Y$_3$ScO$_6$ (space group #206) (carriers: electrons) was studied in HSE06 with spin-orbit coupling where it matters, over all directions, where its conduction-band effective mass equals 0.67 m0.